Q: What does DFT-HSE06 give for a phosphorus–magnesium defect pair (P_C–Mg_Si) in 4H-SiC (4H polytype, charge +2, spin 3/2, on the quasi-cubic site of C and the quasi-cubic site of Si, about C3v symmetry, nucleus: C with 4 Si at 1.93 to 1.97 Å and 1 Mg at 2.36 Å, 3.15 Å from the atom with the most spin)?
A: The A(¹³C) principal value (smallest in magnitude) is 8.38 MHz, the ¹³C hyperfine principal value A2 (intermediate in magnitude) is 10.2 MHz, the ¹³C hyperfine tensor eigenvalue with the largest absolute value is 10.2 MHz and the core-polarization contribution to the ¹³C isotropic hyperfine coupling constant is -2.19 MHz.

Task: estimate the DFT-HSE06 result for a substitutional gold atom in cubic diamond (C) (charge +2, spin 1/2, about C3v symmetry, nucleus: C with 4 C at 1.52 to 1.54 Å, 3.64 Å from the atom with the most spin, mean of 3 alike).
Answer: A(¹³C) principal value (smallest in magnitude) 5.98 MHz, ¹³C hyperfine principal value A2 (intermediate in magnitude) 6.08 MHz, ¹³C hyperfine tensor eigenvalue with the largest absolute value 10.7 MHz and core-polarization contribution to the ¹³C isotropic hyperfine coupling constant -1.26 MHz